{"formula": "Bi24WSb7Te48", "sg": "Cm", "xc": "r2SCAN+rVV10", "shear modulus [GPa]": 7, "Young's modulus [GPa]": 19}
{"formula": "Rb3Mo2Cl9", "sg": "P63/mmc", "xc": "r2SCAN+U+rVV10", "shear modulus [GPa]": 7, "Young's modulus [GPa]": 19}
{"formula": "InGa3As4", "sg": "I-42m", "xc": "r2SCAN", "shear modulus [GPa]": 42, "Young's modulus [GPa]": 104}
{"formula": "PbPtTe", "sg": "P213", "xc": "r2SCAN", "shear modulus [GPa]": 42, "Young's modulus [GPa]": 110}
{"formula": "GaAl3Sb4", "sg": "I-42m", "xc": "r2SCAN+rVV10", "shear modulus [GPa]": 33, "Young's modulus [GPa]": 83}
{"formula": "ZnHfF6", "sg": "R-3", "xc": "r2SCAN+rVV10", "shear modulus [GPa]": 27, "Young's modulus [GPa]": 61}
{"formula": "Sr4PbAs4", "sg": "P-43n", "xc": "r2SCAN+rVV10", "shear modulus [GPa]": 21, "Young's modulus [GPa]": 55}
{"formula": "ErNiSi", "sg": "Pnma", "xc": "r2SCAN", "shear modulus [GPa]": 71, "Young's modulus [GPa]": 179}